DFT results

HSE06 on r2SCAN geometries gives an O atom (bonded to 1 Ga and 2 Zn; 3.89 Å from the defect) at an O vacancy holding one H (charge +1; as H on metal; the missing O was bonded to 2 Ga and 1 Zn; nearest metals Ga at 1.7 Å, Zn at 2.9 Å, Ga at 3.0 Å, Zn at 3.4 Å and Zn at 3.4 Å) in amorphous Ga-Zn-O with Ga:Zn = 1:2 (remark: such values missed their lab check; a learned potential made the glass) a quadrupole coupling C_Q of ¹⁷O of 5.28 MHz.